Calculated properties

Crystal & Space group & Functional & Result \\
\hline
ScAgS2 & P3m1 & SevenNet-0 (machine-learned potential) & G$_{Hill}$ 16.45 GPa; modulus of elasticity (Hill average) 45.35 GPa; single-crystal elastic constant C11 89.35 GPa; single-crystal elastic constant C12 44.49 GPa; single-crystal elastic constant C13 49.36 GPa; single-crystal elastic constant C33 94.69 GPa \\
rhombohedral HfTeH$_{2}$ & R$\bar{3}$m & optB88-vdW & G$_{Hill}$ 25.54 GPa; modulus of elasticity (Hill average) 64.64 GPa; single-crystal elastic constant C11 160.6 GPa; single-crystal elastic constant C12 41.98 GPa; single-crystal elastic constant C13 11.33 GPa; single-crystal elastic constant C33 46.59 GPa \\
monoclinic Ca$_{2}$AuZn$_{3}$ & Cm & PET-OMat-S (machine-learned potential) & G$_{Hill}$ 20.03 GPa; modulus of elasticity (Hill average) 52.41 GPa; isotropic Poisson ratio (VRH) 0.308; longitudinal sound speed in the polycrystalline material 3.455 km s⁻¹; transverse wave speed c$_{T}$ in a polycrystalline solid 1.819 km s⁻¹; Debye temperature derived from elastic moduli 217.3 K \\
monoclinic YScIn$_{2}$N$_{4}$ & P2/m & PET-OMAD-S (machine-learned potential) & G$_{Hill}$ 92.88 GPa; modulus of elasticity (Hill average) 237.0 GPa; isotropic Poisson ratio (VRH) 0.276; longitudinal sound speed in the polycrystalline material 6.596 km s⁻¹; transverse wave speed c$_{T}$ in a polycrystalline solid 3.670 km s⁻¹; Debye temperature derived from elastic moduli 522.5 K \\
tetragonal ordered GaP$_{0.25}$As$_{0.75}$ & I$\bar{4}$2m & PET-OMAD-S (machine-learned potential) & G$_{Hill}$ 38.69 GPa; modulus of elasticity (Hill average) 97.36 GPa; single-crystal elastic constant C11 101.3 GPa; single-crystal elastic constant C12 50.18 GPa; single-crystal elastic constant C13 49.85 GPa; single-crystal elastic constant C33 101.4 GPa \\
SrCaAu2Al2 & P-3m1 & SevenNet-0 (machine-learned potential) & G$_{Hill}$ 16.29 GPa; modulus of elasticity (Hill average) 43.71 GPa; single-crystal elastic constant C11 90.06 GPa; single-crystal elastic constant C12 51.87 GPa; single-crystal elastic constant C13 34.49 GPa; single-crystal elastic constant C33 41.68 GPa \\
rhombohedral CdHg$_{4}$Zn$_{3}$Te$_{8}$ & R3m & PET-OMat-S (machine-learned potential) & G$_{Hill}$ 15.71 GPa; modulus of elasticity (Hill average) 41.13 GPa; single-crystal elastic constant C11 59.42 GPa; single-crystal elastic constant C12 24.41 GPa; single-crystal elastic constant C13 21.97 GPa; single-crystal elastic constant C33 67.75 GPa \\
rhombohedral Zr$_{3}$Si$_{3}$N$_{8}$ & R$\bar{3}$m & PBE0 & G$_{Hill}$ 89.50 GPa; modulus of elasticity (Hill average) 239.4 GPa; highest Γ-point phonon frequency of the simulation cell 915.4 1/cm; mixing enthalpy with respect to Fd$\bar{3}$m Si$_{3}$N$_{4}$ and Fd$\bar{3}$m Zr$_{3}$N$_{4}$ 319.3 meV atom⁻¹; isotropic Poisson ratio (VRH) 0.338; longitudinal sound speed in the polycrystalline material 8.407 km s⁻¹ \\